Computed values

AgTmSi (P-62m, #189) by DFT (r2SCAN) => wavelength of the dip in reflectivity 570 nm, reflectance R(λ_dip) 46 %
Al2Ca4N (I41/amd, #141) by DFT (r2SCAN) => wavelength of the dip in reflectivity 600 nm, reflectance R(λ_dip) 41 %
AlZn4Mg3Sr2 (P-4m2, #115) by DFT (r2SCAN) => wavelength of the dip in reflectivity 500 nm, reflectance R(λ_dip) 50 %
RhPtGa4 (P4/mmm) by DFT (r2SCAN) => wavelength of the dip in reflectivity 430 nm, reflectance R(λ_dip) 39 %
Y2Zn2Te (R-3m) by DFT (r2SCAN) => wavelength of the dip in reflectivity 550 nm, reflectance R(λ_dip) 28 %
CoFe2 (P-3m1, #164) by DFT (r2SCAN) => wavelength of the dip in reflectivity 410 nm, reflectance R(λ_dip) 50 %
V8Rh (I4/mmm) by DFT (r2SCAN) => wavelength of the dip in reflectivity 480 nm, reflectance R(λ_dip) 54 %
CuPdZrSc (F-43m, #216) by DFT (r2SCAN) => wavelength of the dip in reflectivity 430 nm, reflectance R(λ_dip) 30 %
Zn5YBa4 (P4/mmm, #123) by DFT (r2SCAN) => wavelength of the dip in reflectivity 570 nm, reflectance R(λ_dip) 50 %
Co2Ti (P63/mmc, #194) by DFT (r2SCAN) => wavelength of the dip in reflectivity 490 nm, reflectance R(λ_dip) 56 %
Ir4CuB3 (Pmmm) by DFT (r2SCAN) => wavelength of the dip in reflectivity 520 nm, reflectance R(λ_dip) 44 %
Pt2Mo (Immm, #71) by DFT (r2SCAN) => wavelength of the dip in reflectivity 690 nm, reflectance R(λ_dip) 60 %